{"compound": "Cu2GeS2Te", "space_group": "Imm2", "system": "-2% uniaxial strain along [010]", "method": "SevenNet-l3i5 (machine-learned potential)", "lowest Γ-point phonon frequency excluding acoustic modes (imaginary reported as negative) [cm⁻¹]": 63.18}
{"compound": "Ba3Ca3Bi2SbH3", "space_group": "R32", "method": "SCAN+rVV10", "directional harmonic mean hole mass ⟨1/mh*⟩⁻¹ [m_e]": 0.778, "energy of mixing ΔE_mix (reference states: BaCaBiH and BaCaSbH, both in space group P-6m2) [meV per atom]": 0.491}